Relaxed structures from a DFT study of the etch step (*N)SiF3 + HF(g) → *NH + SiF4(g) (HF breaking the last Si-N back bond; once the site has reacted with 2 HF; the site also has a dative bond to *NH2) on β-Si3N4(10-10) with 4.5 NH2 and 4.5 NH per nm²

They can include metastable forms, forms that only their symmetry keeps from distorting, and reference structures, such as a clean host or a free molecule. Many lattices were held, and may come from another functional. Learned potentials proposed many of the starting structures, and made any amorphous part.

A slab (4 F, 31 H, 53 N and 36 Si atoms), relaxed in r2SCAN+rVV10 with the first 48 atoms held:
124
Lattice="11.5584 0 0 -1.5723 11.451 0 0 0 25" pbc="T T F"
H 10.957 0.417 6
H 8.768 2.325 6
H 6.58 4.234 6
H 4.391 6.142 6
H 2.203 8.051 6
H 0.014 9.96 6
H 4.838 0.961 7.159
H 2.649 2.869 7.159
H 0.461 4.778 7.159
H 9.831 6.686 7.159
H 7.642 8.595 7.159
H 5.454 10.504 7.159
Si 10.872 0.317 7.477
Si 8.683 2.225 7.477
Si 6.495 4.134 7.477
Si 4.306 6.042 7.477
Si 2.118 7.951 7.477
Si -0.071 9.859 7.477
N 5.232 0.477 7.955
N 9.247 0.663 7.975
N 3.044 2.386 7.955
N 7.058 2.571 7.975
N 0.855 4.294 7.955
N 4.87 4.48 7.975
N 10.225 6.203 7.955
N 2.681 6.388 7.975
N 8.037 8.111 7.955
N 0.493 8.297 7.975
N 5.848 10.02 7.955
N 9.863 10.205 7.975
N 0.355 1.511 8.179
N 9.725 3.42 8.179
N 7.536 5.328 8.179
N 5.348 7.237 8.179
N 3.159 9.145 8.179
N 0.971 11.054 8.179
Si 1.998 1.187 8.629
Si -0.191 3.095 8.629
Si 9.18 5.003 8.629
Si 6.991 6.912 8.629
Si 4.803 8.82 8.629
Si 2.614 10.729 8.629
Si 6.138 1.516 8.997
Si 3.95 3.425 8.997
Si 1.761 5.333 8.997
Si -0.427 7.242 8.997
Si 8.943 9.15 8.997
Si 6.754 11.059 8.997
N 7.26 0.602 9.939
N 5.077 2.523 9.926
N 2.871 4.411 9.941
N 0.692 6.334 9.945
N 10.061 8.233 9.936
N 7.866 10.141 9.94
N 2.111 1.241 10.376
N -0.063 3.186 10.361
N 9.297 5.088 10.362
N 7.1 6.996 10.363
N 4.914 8.899 10.356
N 2.702 10.799 10.375
Si 1.073 2.285 11.318
Si 10.433 4.185 11.317
Si 8.231 6.086 11.319
Si 6.04 7.993 11.33
Si 3.894 9.931 11.313
Si 3.292 0.407 11.362
Si 5.245 2.702 11.637
Si 10.163 8.361 11.647
Si 7.403 0.779 11.658
Si 3.032 4.563 11.662
Si 0.841 6.447 11.665
Si 7.989 10.3 11.655
N 9.039 0.433 12.145
N 6.88 2.371 12.1
N 4.678 4.269 12.109
N 2.484 6.153 12.11
H 0.914 8.754 12.118
N 9.661 9.97 12.065
N 0.226 7.999 12.208
N 4.224 1.512 12.261
N 1.991 3.354 12.297
N -0.207 5.259 12.287
N 9.144 7.168 12.28
N 6.969 9.086 12.275
N 4.794 11.036 12.257
N 0.151 1.272 12.398
N 9.562 3.176 12.427
N 7.37 5.078 12.434
N 5.179 6.972 12.442
N 3.144 8.902 12.468
N 0.834 11.04 12.648
Si -0.875 11.145 12.748
Si 10.089 1.592 12.877
Si 7.925 3.498 12.881
Si 5.733 5.398 12.888
Si 3.532 7.296 12.88
H 4.448 1.209 13.2
H 2.265 2.967 13.193
H -0.047 4.952 13.237
H 9.259 6.936 13.257
H 6.942 8.943 13.275
H 2.855 9.408 13.298
H 4.724 10.914 13.257
H -0.193 7.808 13.748
F 2.806 11.174 14.338
Si 1.154 11.029 14.392
N -0.769 10.799 14.505
N 10.116 1.296 14.585
N 7.834 3.162 14.57
N 5.628 5.11 14.586
N 3.292 7.048 14.572
F -0.649 7.712 14.622
H -1.01 9.834 14.742
H 2.324 6.956 14.86
H 9.193 1.368 15.004
H 6.909 3.338 14.953
H 4.722 5.378 14.965
H 10.715 1.952 15.082
H 8.513 3.65 15.144
H 6.344 5.575 15.133
H -1.342 11.426 15.068
F 2.569 0.972 15.191
H 3.742 7.703 15.201
F 1.312 9.627 15.176

A slab (4 F, 31 H, 53 N and 36 Si atoms), relaxed in r2SCAN+rVV10 with the first 48 atoms held:
124
Lattice="11.5584 0 0 -1.5723 11.451 0 0 0 25" pbc="T T F"
H 10.957 0.417 6
H 8.768 2.325 6
H 6.58 4.234 6
H 4.391 6.142 6
H 2.203 8.051 6
H 0.014 9.96 6
H 4.838 0.961 7.159
H 2.649 2.869 7.159
H 0.461 4.778 7.159
H 9.831 6.686 7.159
H 7.642 8.595 7.159
H 5.454 10.504 7.159
Si 10.872 0.317 7.477
Si 8.683 2.225 7.477
Si 6.495 4.134 7.477
Si 4.306 6.042 7.477
Si 2.118 7.951 7.477
Si -0.071 9.859 7.477
N 5.232 0.477 7.955
N 9.247 0.663 7.975
N 3.044 2.386 7.955
N 7.058 2.571 7.975
N 0.855 4.294 7.955
N 4.87 4.48 7.975
N 10.225 6.203 7.955
N 2.681 6.388 7.975
N 8.037 8.111 7.955
N 0.493 8.297 7.975
N 5.848 10.02 7.955
N 9.863 10.205 7.975
N 0.355 1.511 8.179
N 9.725 3.42 8.179
N 7.536 5.328 8.179
N 5.348 7.237 8.179
N 3.159 9.145 8.179
N 0.971 11.054 8.179
Si 1.998 1.187 8.629
Si -0.191 3.095 8.629
Si 9.18 5.003 8.629
Si 6.991 6.912 8.629
Si 4.803 8.82 8.629
Si 2.614 10.729 8.629
Si 6.138 1.516 8.997
Si 3.95 3.425 8.997
Si 1.761 5.333 8.997
Si -0.427 7.242 8.997
Si 8.943 9.15 8.997
Si 6.754 11.059 8.997
N 7.261 0.606 9.941
N 5.066 2.509 9.939
N 2.872 4.411 9.945
N 0.688 6.323 9.941
N 10.05 8.236 9.941
N 7.866 10.145 9.947
N 2.127 1.283 10.349
N -0.066 3.181 10.359
N 9.297 5.083 10.365
N 7.099 6.983 10.367
N 4.913 8.888 10.362
N 2.756 10.817 10.36
Si 3.295 0.413 11.29
Si 1.07 2.276 11.307
Si 10.425 4.17 11.313
Si 8.22 6.068 11.322
Si 6.024 7.966 11.331
Si 3.905 9.93 11.324
Si 7.396 0.769 11.663
Si 5.219 2.669 11.66
Si 3.014 4.55 11.669
Si 0.812 6.44 11.671
Si 10.159 8.338 11.666
Si 7.97 10.271 11.671
H 0.885 8.707 11.904
N 6.86 2.35 12.106
N 4.652 4.235 12.134
N 2.46 6.14 12.118
N 9.614 9.926 12.144
N 9.022 0.407 12.16
N 0.213 7.983 12.155
N 4.195 1.466 12.271
N 1.959 3.349 12.307
N -0.234 5.243 12.316
N 9.126 7.142 12.318
N 6.943 9.055 12.3
N 4.798 11.018 12.289
N 0.154 1.224 12.353
N 9.551 3.142 12.403
N 7.356 5.048 12.423
N 5.157 6.936 12.428
N 0.771 10.92 12.375
N 3.147 8.909 12.495
Si -0.865 11.108 12.745
Si 10.097 1.565 12.852
Si 7.917 3.47 12.873
Si 5.719 5.367 12.888
Si 3.515 7.278 12.88
H 1.249 10.205 12.91
H 0.145 4.772 13.13
H 9.523 6.669 13.121
H 2.202 2.964 13.215
H 7.257 8.642 13.169
H 5.076 10.64 13.185
H 4.245 1.244 13.259
H 2.919 9.395 13.361
N 10.16 1.291 14.569
N 7.855 3.137 14.563
N 5.634 5.088 14.587
N 3.299 7.034 14.575
N -0.836 10.863 14.556
H -0.984 9.877 14.763
F 1.852 1.499 14.932
H 2.334 6.969 14.877
H 9.899 11.398 14.899
H 9.25 1.4 15.011
H 10.808 1.922 15.037
H 6.931 3.285 14.961
H 4.726 5.325 14.98
F 1.297 9.866 15.022
F 3.917 0.464 15.094
H 8.53 3.638 15.13
H 6.348 5.557 15.132
H 3.789 7.657 15.206
Si 0.804 11.429 15.306
F 0.522 11.373 16.867

A slab (4 F, 31 H, 53 N and 36 Si atoms), relaxed in r2SCAN+rVV10 with the first 48 atoms held:
124
Lattice="11.5584 0 0 -1.5723 11.451 0 0 0 25" pbc="T T F"
H 10.957 0.417 6
H 8.768 2.325 6
H 6.58 4.234 6
H 4.391 6.142 6
H 2.203 8.051 6
H 0.014 9.96 6
H 4.838 0.961 7.159
H 2.649 2.869 7.159
H 0.461 4.778 7.159
H 9.831 6.686 7.159
H 7.642 8.595 7.159
H 5.454 10.504 7.159
Si 10.872 0.317 7.477
Si 8.683 2.225 7.477
Si 6.495 4.134 7.477
Si 4.306 6.042 7.477
Si 2.118 7.951 7.477
Si -0.071 9.859 7.477
N 5.232 0.477 7.955
N 9.247 0.663 7.975
N 3.044 2.386 7.955
N 7.058 2.571 7.975
N 0.855 4.294 7.955
N 4.87 4.48 7.975
N 10.225 6.203 7.955
N 2.681 6.388 7.975
N 8.037 8.111 7.955
N 0.493 8.297 7.975
N 5.848 10.02 7.955
N 9.863 10.205 7.975
N 0.355 1.511 8.179
N 9.725 3.42 8.179
N 7.536 5.328 8.179
N 5.348 7.237 8.179
N 3.159 9.145 8.179
N 0.971 11.054 8.179
Si 1.998 1.187 8.629
Si -0.191 3.095 8.629
Si 9.18 5.003 8.629
Si 6.991 6.912 8.629
Si 4.803 8.82 8.629
Si 2.614 10.729 8.629
Si 6.138 1.516 8.997
Si 3.95 3.425 8.997
Si 1.761 5.333 8.997
Si -0.427 7.242 8.997
Si 8.943 9.15 8.997
Si 6.754 11.059 8.997
N 7.26 0.603 9.939
N 5.077 2.522 9.926
N 2.871 4.411 9.941
N 0.693 6.334 9.945
N 10.061 8.233 9.936
N 7.867 10.141 9.941
N 2.111 1.241 10.376
N -0.062 3.187 10.361
N 9.297 5.089 10.362
N 7.101 6.996 10.363
N 4.915 8.899 10.356
N 2.703 10.799 10.375
Si 1.074 2.286 11.318
Si 10.434 4.185 11.316
Si 8.232 6.087 11.319
Si 6.04 7.994 11.33
Si 3.896 9.932 11.314
Si 3.294 0.408 11.361
Si 5.246 2.703 11.636
Si 10.163 8.362 11.647
Si 7.404 0.78 11.657
Si 3.032 4.564 11.662
Si 0.841 6.447 11.664
Si 7.99 10.301 11.655
N 9.04 0.434 12.143
N 6.881 2.372 12.098
N 4.679 4.27 12.106
N 2.484 6.154 12.109
H 0.914 8.755 12.116
N 9.662 9.971 12.068
N 0.226 8 12.207
N 4.226 1.513 12.261
N 1.992 3.354 12.298
N -0.206 5.259 12.287
N 9.144 7.169 12.28
N 6.971 9.087 12.274
N 4.796 11.036 12.257
N 0.152 1.273 12.399
N 9.562 3.177 12.426
N 7.371 5.079 12.435
N 5.18 6.972 12.444
N 3.145 8.902 12.468
N 0.836 11.041 12.648
Si -0.874 11.146 12.75
Si 10.09 1.593 12.876
Si 7.926 3.499 12.881
Si 5.733 5.397 12.887
Si 3.532 7.296 12.881
H 4.453 1.207 13.198
H 2.266 2.967 13.193
H -0.048 4.955 13.238
H 9.259 6.936 13.257
H 6.947 8.939 13.274
H 2.858 9.409 13.299
H 4.731 10.912 13.257
H -0.19 7.812 13.747
F 2.811 11.175 14.336
Si 1.159 11.031 14.391
N -0.765 10.801 14.507
N 10.114 1.293 14.584
N 7.835 3.164 14.57
N 5.623 5.105 14.585
N 3.287 7.047 14.572
F -0.645 7.717 14.621
H -1.002 9.836 14.745
H 6.909 3.345 14.95
H 2.317 6.964 14.856
H 9.191 1.371 15.001
H 4.71 5.355 14.958
H 10.717 1.943 15.082
H 8.513 3.655 15.142
H 6.326 5.586 15.136
H -1.337 11.425 15.073
F 2.575 0.975 15.189
H 3.739 7.697 15.204
F 1.317 9.632 15.18

A slab (4 F, 31 H, 53 N and 36 Si atoms), relaxed in r2SCAN+rVV10 with the first 48 atoms held:
124
Lattice="11.5584 0 0 -1.5723 11.451 0 0 0 25" pbc="T T F"
H 10.957 0.417 6
H 8.768 2.325 6
H 6.58 4.234 6
H 4.391 6.142 6
H 2.203 8.051 6
H 0.014 9.96 6
H 4.838 0.961 7.159
H 2.649 2.869 7.159
H 0.461 4.778 7.159
H 9.831 6.686 7.159
H 7.642 8.595 7.159
H 5.454 10.504 7.159
Si 10.872 0.317 7.477
Si 8.683 2.225 7.477
Si 6.495 4.134 7.477
Si 4.306 6.042 7.477
Si 2.118 7.951 7.477
Si -0.071 9.859 7.477
N 5.232 0.477 7.955
N 9.247 0.663 7.975
N 3.044 2.386 7.955
N 7.058 2.571 7.975
N 0.855 4.294 7.955
N 4.87 4.48 7.975
N 10.225 6.203 7.955
N 2.681 6.388 7.975
N 8.037 8.111 7.955
N 0.493 8.297 7.975
N 5.848 10.02 7.955
N 9.863 10.205 7.975
N 0.355 1.511 8.179
N 9.725 3.42 8.179
N 7.536 5.328 8.179
N 5.348 7.237 8.179
N 3.159 9.145 8.179
N 0.971 11.054 8.179
Si 1.998 1.187 8.629
Si -0.191 3.095 8.629
Si 9.18 5.003 8.629
Si 6.991 6.912 8.629
Si 4.803 8.82 8.629
Si 2.614 10.729 8.629
Si 6.138 1.516 8.997
Si 3.95 3.425 8.997
Si 1.761 5.333 8.997
Si -0.427 7.242 8.997
Si 8.943 9.15 8.997
Si 6.754 11.059 8.997
N 7.26 0.606 9.94
N 5.076 2.517 9.921
N 2.869 4.41 9.938
N 10.061 8.232 9.937
N 7.866 10.141 9.942
N 0.697 6.336 9.95
N 2.108 1.241 10.378
N -0.064 3.19 10.361
N 9.293 5.092 10.363
N 7.096 6.999 10.361
N 4.912 8.899 10.354
N 2.702 10.799 10.376
Si 1.068 2.286 11.317
Si 10.431 4.19 11.317
Si 8.221 6.088 11.32
Si 6.033 7.992 11.329
Si 3.895 9.932 11.311
Si 3.288 0.404 11.362
Si 5.247 2.688 11.628
Si 7.405 0.78 11.66
Si 3.028 4.561 11.655
Si 0.851 6.447 11.676
Si 10.164 8.356 11.65
Si 7.986 10.296 11.659
N 9.037 0.43 12.149
N 6.879 2.371 12.11
N 4.673 4.247 12.082
N 2.5 6.148 12.127
H 0.914 8.754 12.12
N 9.657 9.965 12.072
N 0.227 7.998 12.211
N 4.224 1.504 12.266
N 1.99 3.35 12.302
N -0.199 5.255 12.289
N 9.14 7.165 12.28
N 6.961 9.085 12.277
N 4.793 11.037 12.257
N 0.142 1.274 12.395
N 9.551 3.18 12.42
N 7.342 5.087 12.428
N 5.169 6.972 12.438
N 3.138 8.916 12.47
N 0.826 11.042 12.651
Si -0.884 11.147 12.75
Si 10.081 1.598 12.873
Si 7.917 3.515 12.886
Si 5.693 5.395 12.858
Si 3.525 7.321 12.919
H 4.515 1.142 13.165
H 2.32 2.914 13.156
H -0.027 4.936 13.233
H 4.803 10.845 13.249
H 9.228 6.953 13.265
H 6.947 8.923 13.275
H 2.858 9.455 13.282
H -0.206 7.834 13.768
F 2.795 11.184 14.343
Si 1.143 11.058 14.396
N 5.441 5.089 14.538
N -0.777 10.823 14.51
N 10.098 1.315 14.584
N 7.847 3.242 14.587
N 3.286 7.296 14.62
F -0.697 7.787 14.623
H 4.632 4.535 14.782
H -1.009 9.858 14.756
H 9.174 1.376 15.003
H 6.968 3.57 14.983
H 2.762 8.064 15.023
H 0.216 0 15.067
H 10.689 1.976 15.082
H 8.596 3.695 15.099
H 3.003 6.436 15.066
F 2.564 1.014 15.174
H 5.546 5.851 15.195
F 1.296 9.673 15.221

A slab (4 F, 31 H, 53 N and 36 Si atoms), relaxed in r2SCAN+rVV10 with the first 48 atoms held:
124
Lattice="11.5584 0 0 -1.5723 11.451 0 0 0 25" pbc="T T F"
H 10.957 0.417 6
H 8.768 2.325 6
H 6.58 4.234 6
H 4.391 6.142 6
H 2.203 8.051 6
H 0.014 9.96 6
H 4.838 0.961 7.159
H 2.649 2.869 7.159
H 0.461 4.778 7.159
H 9.831 6.686 7.159
H 7.642 8.595 7.159
H 5.454 10.504 7.159
Si 10.872 0.317 7.477
Si 8.683 2.225 7.477
Si 6.495 4.134 7.477
Si 4.306 6.042 7.477
Si 2.118 7.951 7.477
Si -0.071 9.859 7.477
N 5.232 0.477 7.955
N 9.247 0.663 7.975
N 3.044 2.386 7.955
N 7.058 2.571 7.975
N 0.855 4.294 7.955
N 4.87 4.48 7.975
N 10.225 6.203 7.955
N 2.681 6.388 7.975
N 8.037 8.111 7.955
N 0.493 8.297 7.975
N 5.848 10.02 7.955
N 9.863 10.205 7.975
N 0.355 1.511 8.179
N 9.725 3.42 8.179
N 7.536 5.328 8.179
N 5.348 7.237 8.179
N 3.159 9.145 8.179
N 0.971 11.054 8.179
Si 1.998 1.187 8.629
Si -0.191 3.095 8.629
Si 9.18 5.003 8.629
Si 6.991 6.912 8.629
Si 4.803 8.82 8.629
Si 2.614 10.729 8.629
Si 6.138 1.516 8.997
Si 3.95 3.425 8.997
Si 1.761 5.333 8.997
Si -0.427 7.242 8.997
Si 8.943 9.15 8.997
Si 6.754 11.059 8.997
N 7.259 0.604 9.938
N 5.073 2.518 9.928
N 2.872 4.406 9.939
N 0.691 6.325 9.944
N 10.054 8.234 9.935
N 7.865 10.145 9.939
N 2.118 1.246 10.379
N -0.07 3.182 10.355
N 9.301 5.091 10.363
N 7.109 6.997 10.366
N 4.923 8.899 10.356
N 2.709 10.801 10.379
Si 1.074 2.292 11.309
Si 10.437 4.187 11.313
Si 8.238 6.091 11.32
Si 6.043 7.99 11.33
Si 3.903 9.93 11.313
Si 3.301 0.412 11.365
Si 5.245 2.7 11.639
Si 7.406 0.78 11.656
Si 3.033 4.569 11.657
Si 0.835 6.465 11.671
Si 10.19 8.356 11.654
Si 7.989 10.297 11.652
N 9.039 0.43 12.147
N 6.881 2.371 12.096
N 4.679 4.268 12.1
N 2.483 6.151 12.114
H 0.923 8.758 12.089
N 9.657 9.966 12.066
N 0.235 8.008 12.166
N 4.238 1.5 12.275
N 1.983 3.367 12.275
N -0.217 5.265 12.3
N 9.148 7.171 12.306
N 6.976 9.078 12.281
N 4.804 11.032 12.26
N 0.148 1.281 12.386
N 9.562 3.175 12.419
N 7.375 5.076 12.429
N 5.184 6.965 12.439
N 3.16 8.898 12.467
N 0.827 11.045 12.651
Si -0.883 11.153 12.719
Si 10.087 1.595 12.872
Si 7.927 3.496 12.875
Si 5.736 5.391 12.879
Si 3.536 7.291 12.876
H 9.512 6.721 13.137
H 4.493 1.174 13.197
H 0.037 4.881 13.202
H 7.142 8.773 13.23
H 4.878 10.795 13.239
H 1.979 3.201 13.273
H 2.877 9.406 13.296
Si 1.127 10.958 14.381
F 2.772 11.061 14.366
N -0.801 10.857 14.495
N 10.126 1.316 14.585
N 7.839 3.165 14.566
N 5.625 5.097 14.579
N 3.298 7.043 14.57
H 2.33 6.923 14.843
H -1.113 9.926 14.758
H 4.712 5.357 14.946
H 0.182 0.078 14.997
H 9.201 1.353 15.001
H 6.919 3.369 14.95
H 10.698 2.012 15.059
H 8.535 3.632 15.135
H 6.326 5.587 15.125
F 1.188 9.537 15.147
H 3.724 7.709 15.203
F 2.624 0.874 15.3
F 1.135 2.931 15.284
H 1.716 2.189 15.351

A slab (4 F, 31 H, 53 N and 36 Si atoms), relaxed in r2SCAN+rVV10 with the first 48 atoms held:
124
Lattice="11.5584 0 0 -1.5723 11.451 0 0 0 25" pbc="T T F"
H 10.957 0.417 6
H 8.768 2.325 6
H 6.58 4.234 6
H 4.391 6.142 6
H 2.203 8.051 6
H 0.014 9.96 6
H 4.838 0.961 7.159
H 2.649 2.869 7.159
H 0.461 4.778 7.159
H 9.831 6.686 7.159
H 7.642 8.595 7.159
H 5.454 10.504 7.159
Si 10.872 0.317 7.477
Si 8.683 2.225 7.477
Si 6.495 4.134 7.477
Si 4.306 6.042 7.477
Si 2.118 7.951 7.477
Si -0.071 9.859 7.477
N 5.232 0.477 7.955
N 9.247 0.663 7.975
N 3.044 2.386 7.955
N 7.058 2.571 7.975
N 0.855 4.294 7.955
N 4.87 4.48 7.975
N 10.225 6.203 7.955
N 2.681 6.388 7.975
N 8.037 8.111 7.955
N 0.493 8.297 7.975
N 5.848 10.02 7.955
N 9.863 10.205 7.975
N 0.355 1.511 8.179
N 9.725 3.42 8.179
N 7.536 5.328 8.179
N 5.348 7.237 8.179
N 3.159 9.145 8.179
N 0.971 11.054 8.179
Si 1.998 1.187 8.629
Si -0.191 3.095 8.629
Si 9.18 5.003 8.629
Si 6.991 6.912 8.629
Si 4.803 8.82 8.629
Si 2.614 10.729 8.629
Si 6.138 1.516 8.997
Si 3.95 3.425 8.997
Si 1.761 5.333 8.997
Si -0.427 7.242 8.997
Si 8.943 9.15 8.997
Si 6.754 11.059 8.997
N 7.259 0.605 9.938
N 5.071 2.516 9.931
N 2.872 4.41 9.939
N 0.691 6.326 9.94
N 10.053 8.231 9.936
N 7.863 10.144 9.939
N 2.117 1.241 10.379
N -0.057 3.192 10.359
N 9.303 5.092 10.362
N 7.108 6.993 10.364
N 4.925 8.898 10.355
N 2.71 10.798 10.379
Si 1.074 2.289 11.312
Si 10.439 4.191 11.314
Si 8.24 6.09 11.321
Si 6.042 7.984 11.328
Si 3.903 9.925 11.312
Si 3.293 0.4 11.363
Si 5.239 2.691 11.643
Si 7.403 0.776 11.656
Si 3.029 4.562 11.658
Si 0.835 6.469 11.665
Si 10.189 8.354 11.656
Si 7.984 10.29 11.653
H 0.927 8.766 12.044
N 9.034 0.425 12.149
N 6.876 2.366 12.097
N 4.671 4.256 12.112
N 2.48 6.145 12.106
N 9.65 9.961 12.065
N 0.244 8.016 12.157
N 4.226 1.492 12.286
N 1.992 3.349 12.304
N -0.205 5.263 12.292
N 9.148 7.17 12.298
N 6.963 9.078 12.286
N 4.796 11.032 12.263
N 0.14 1.275 12.377
N 9.559 3.175 12.414
N 7.372 5.073 12.426
N 5.179 6.956 12.43
N 3.164 8.891 12.464
N 0.813 11.035 12.639
Si -0.895 11.149 12.719
Si 10.083 1.595 12.864
Si 7.924 3.495 12.872
Si 5.734 5.387 12.88
Si 3.532 7.283 12.869
H 4.528 1.122 13.179
H 2.337 2.912 13.152
H 0.042 4.891 13.199
H 9.397 6.832 13.218
H 7.155 8.759 13.226
H 4.918 10.756 13.227
H 2.874 9.402 13.29
Si 1.106 10.952 14.37
F 2.756 10.99 14.368
N -0.818 10.84 14.49
N 10.119 1.324 14.58
N 7.832 3.158 14.562
N 5.636 5.104 14.582
N 3.286 7.025 14.56
H 2.341 6.78 14.826
H -1.203 9.934 14.75
H 6.905 3.34 14.94
H 0.233 0.095 15.013
H 9.19 1.374 14.991
H 4.734 5.385 14.96
H -0.038 8.242 14.959
H 10.682 2.021 15.062
H 8.508 3.649 15.137
H 6.356 5.575 15.119
F -0.876 7.845 15.119
F 1.162 9.455 15.06
H 3.648 7.707 15.215
F 2.6 0.838 15.27

A slab (4 F, 31 H, 53 N and 36 Si atoms), relaxed in r2SCAN+rVV10 with the first 48 atoms held:
124
Lattice="11.5584 0 0 -1.5723 11.451 0 0 0 25" pbc="T T F"
H 10.957 0.417 6
H 8.768 2.325 6
H 6.58 4.234 6
H 4.391 6.142 6
H 2.203 8.051 6
H 0.014 9.96 6
H 4.838 0.961 7.159
H 2.649 2.869 7.159
H 0.461 4.778 7.159
H 9.831 6.686 7.159
H 7.642 8.595 7.159
H 5.454 10.504 7.159
Si 10.872 0.317 7.477
Si 8.683 2.225 7.477
Si 6.495 4.134 7.477
Si 4.306 6.042 7.477
Si 2.118 7.951 7.477
Si -0.071 9.859 7.477
N 5.232 0.477 7.955
N 9.247 0.663 7.975
N 3.044 2.386 7.955
N 7.058 2.571 7.975
N 0.855 4.294 7.955
N 4.87 4.48 7.975
N 10.225 6.203 7.955
N 2.681 6.388 7.975
N 8.037 8.111 7.955
N 0.493 8.297 7.975
N 5.848 10.02 7.955
N 9.863 10.205 7.975
N 0.355 1.511 8.179
N 9.725 3.42 8.179
N 7.536 5.328 8.179
N 5.348 7.237 8.179
N 3.159 9.145 8.179
N 0.971 11.054 8.179
Si 1.998 1.187 8.629
Si -0.191 3.095 8.629
Si 9.18 5.003 8.629
Si 6.991 6.912 8.629
Si 4.803 8.82 8.629
Si 2.614 10.729 8.629
Si 6.138 1.516 8.997
Si 3.95 3.425 8.997
Si 1.761 5.333 8.997
Si -0.427 7.242 8.997
Si 8.943 9.15 8.997
Si 6.754 11.059 8.997
N 7.26 0.605 9.938
N 5.073 2.514 9.925
N 2.869 4.405 9.937
N 0.691 6.326 9.941
N 10.053 8.233 9.934
N 7.864 10.145 9.938
N 2.117 1.245 10.378
N -0.065 3.184 10.358
N 9.301 5.092 10.367
N 7.107 6.995 10.369
N 4.927 8.897 10.359
N 2.712 10.805 10.377
Si 1.078 2.291 11.315
Si 10.444 4.191 11.317
Si 8.239 6.093 11.325
Si 6.051 7.995 11.334
Si 3.907 9.94 11.307
Si 3.296 0.409 11.367
Si 5.246 2.694 11.633
Si 7.411 0.786 11.655
Si 3.028 4.568 11.653
Si 0.839 6.473 11.665
Si 10.191 8.36 11.653
Si 7.993 10.301 11.652
N 9.044 0.436 12.142
N 6.885 2.377 12.097
N 4.679 4.265 12.077
N 2.498 6.169 12.087
H 0.918 8.773 12.084
N 9.658 9.97 12.063
N 0.239 8.015 12.16
N 4.239 1.499 12.271
N 1.984 3.37 12.283
N -0.206 5.272 12.302
N 9.151 7.173 12.311
N 6.982 9.081 12.288
N 4.813 11.033 12.256
N 0.152 1.281 12.393
N 9.564 3.181 12.423
N 7.37 5.086 12.444
N 5.195 6.967 12.458
N 3.158 8.913 12.465
N 0.828 11.039 12.646
Si -0.88 11.152 12.73
Si 3.543 7.309 12.841
Si 10.091 1.599 12.871
Si 7.929 3.503 12.881
Si 5.721 5.376 12.874
H 9.537 6.71 13.125
H 4.453 1.204 13.214
H 0.084 4.883 13.191
H 7.22 8.728 13.205
H 4.878 10.804 13.238
H 2.078 3.173 13.273
H 2.928 9.442 13.3
F 2.79 11.023 14.345
Si 1.137 10.953 14.384
N 5.517 5.027 14.543
N -0.796 10.819 14.494
N 10.123 1.313 14.584
N 7.853 3.171 14.573
N 3.232 7.133 14.579
H -1.12 9.888 14.737
H 2.8 5.739 14.84
H 4.605 4.715 14.861
H 2.458 7.73 14.873
H 0.235 0.038 15.04
H 9.199 1.381 15.002
H 6.938 3.388 14.959
F 2.553 4.755 14.969
H 10.712 1.987 15.069
H 8.553 3.65 15.13
F 1.208 9.495 15.107
H 4.026 7.364 15.167
F 2.617 0.838 15.28
H 5.997 5.561 15.253
